DFT results

We ran AM05 on Al₃HfNiRh₂Ti₂ (space group Amm2, #38) and found that its energy of formation is -0.7 eV per atom.